{"compound": "TiSe2O5", "space_group": "No. 15", "method": "r2SCAN+U+rVV10", "B/G ratio": 1.55, "longitudinal elastic wave velocity (vl) [km s⁻¹]": 4.44, "shear sound velocity [km s⁻¹]": 2.61, "average elastic wave velocity vm [km s⁻¹]": 2.89, "Debye temperature θD [K]": 359, "theoretical minimum κL [W/m·K]": 0.93}
{"compound": "Sr5PtAu", "space_group": "No. 11", "method": "r2SCAN", "remark": "metallic, and in good metals electrons carry most of the heat", "B/G ratio": 2.06, "longitudinal elastic wave velocity (vl) [km s⁻¹]": 2.59, "shear sound velocity [km s⁻¹]": 1.41, "average elastic wave velocity vm [km s⁻¹]": 1.57, "Debye temperature θD [K]": 138, "theoretical minimum κL [W/m·K]": 0.26}